DFT results

| formula | space group | case | method | remark | result |
|---|---|---|---|---|---|
| orthorhombic copper germanate | - | Br replacing O (3-fold site), 1-in-18 replacement | LC-ωPBE | not the ground state | theoretical gap between filled and empty levels 4.721 eV; net spin moment of the cell 5 μB; largest spin moment on one atom 0.775 μB |
| TiSi3O8 | P3 | neutral Si interstitial, 36-atom cell | DD-RSH-CAM | - | theoretical gap between filled and empty levels 4.607 eV |
| vacancy-ordered double perovskite potassium hexachlorotitanate | - | Ba replacing K, 1-in-8 replacement | r²SCAN+D3(BJ) | - | theoretical gap between filled and empty levels 0.000 eV |
| ordered Ge0.9375Si0.0625 | P1, no. 1 | neutral Ge monovacancy (site 8 of 15), 32-site supercell | r²SCAN+rVV10 | - | theoretical gap between filled and empty levels 0.000 eV |
| alpha-bismuth ferrite | - | As replacing O, 1-in-18 replacement | r2SCAN | - | theoretical gap between filled and empty levels 0.000 eV |
| Hf2ZrTiSe8 (hafnium zirconium titanium selenide) | P3m1, no. 156 | neutral Se monovacancy (site 4 of 8), 36-site supercell | BEEF-vdW | - | theoretical gap between filled and empty levels 0.000 eV |
| Sn2GeS2Se4 | - | Bi replacing Sn in a sheet, 16.7% Bi-doped | PBEsol | doubtful: a missing or small moment may come from starting with too little spin, or none | theoretical gap between filled and empty levels 0.000 eV |
| In3Al3P5Sb | Pm, no. 6 | Fe replacing Al (site 3 of 3), 1-in-6 replacement | r2SCAN | doubtful: the moment doesn't fit the electron count, so bands are partly filled on this k-mesh | theoretical gap between filled and empty levels 0.000 eV |
| Nb3Al2C | P4132 | Se substituting for C, 1 in 4 | MS1 | - | theoretical gap between filled and empty levels 0.000 eV |
| CsCdZn3As3 | Pmm2 | neutral As vacancy (next to 2 Cd and 6 Zn), 32-atom cell | optPBE-vdW | - | theoretical gap between filled and empty levels 0.000 eV |
| Al6C3N2 | R-3m, no. 166 | Si replacing Al (next to 1 C and 3 N), 1-in-24 replacement | r²SCAN+D3(BJ) | - | theoretical gap between filled and empty levels 0.000 eV |
| NaLa2FeO6 (sodium lanthanum iron oxide) | R-3, no. 148 | neutral interstitial H atom, 30-site supercell | HSE06 | - | theoretical gap between filled and empty levels 1.125 eV; net spin moment of the cell 8 μB; largest spin moment on one atom 2.779 μB |
| In4As3Sb | P1 | neutral As-on-Sb antisite, 32-atom cell | HSE06 | - | theoretical gap between filled and empty levels 0.199 eV |
| Hg7STe6 | I-4m2 | Sb substituting for Hg (site 4 of 4), 1 in 14 | AM05 | - | theoretical gap between filled and empty levels 0.000 eV |
| WMo3S2Te6 | Cm, no. 8 | neutral Te monovacancy (site 3 of 6), 24-site supercell | PBEsol | - | theoretical gap between filled and empty levels 0.021 eV |
| In6Al2P7Sb | R3m, no. 160 | Pb replacing In (site 2 of 6), 1-in-18 replacement | r²SCAN+rVV10 | - | theoretical gap between filled and empty levels 0.000 eV |